Computed values

Calculations on ClFRa [P4/nmm, No. 129] with r2SCAN+SOC yield an energy separation between the VBM and the split-off band of 0.32 eV, an energy separation of the spin-split valence bands of 0.00 meV, a spin-splitting parameter α of the valence band of 0.00 eV Å, a spin-splitting energy ΔE (CB) of 0.00 meV and a spin-splitting coefficient αCB of 0.00 eV Å.
Calculations on La₂O₇Sn₂ pyrochlore with r2SCAN+SOC yield an energy separation between the VBM and the split-off band of 0.019 eV, an energy separation of the spin-split valence bands of 0.00 meV, a spin-splitting parameter α of the valence band of 0.00 eV Å, a spin-splitting energy ΔE (CB) of 0.00 meV and a spin-splitting coefficient αCB of 0.00 eV Å.